{"compound": "FeAu7", "space_group": "Fm-3m", "method": "r2SCAN", "remark": "not the ground state", "net magnetic moment μ [Bohr magnetons per atom]": 0.4}
{"compound": "orthorhombic LuLa3Se4F4", "space_group": "#44", "method": "HSE06", "mean La–neighbor distance (3 nearest neighbors) [Å]": 2.458}
{"compound": "Sr2CdSe3", "space_group": "Immm", "method": "LDA", "calculated E_gap [eV]": 1.4}
{"compound": "monoclinic Zn2Si2PSb3", "space_group": "#5", "method": "MACE-MPA-0 (machine-learned potential)", "G_Hill [GPa]": 22.84, "Young's modulus (Voigt–Reuss–Hill average) [GPa]": 60.47, "polycrystalline Poisson's ratio ν (Hill average)": 0.324, "polycrystalline longitudinal elastic wave velocity vl [km/s]": 4.312, "aggregate shear-wave velocity VS [km/s]": 2.201, "elastic-constant Debye temperature TD [K]": 248.9}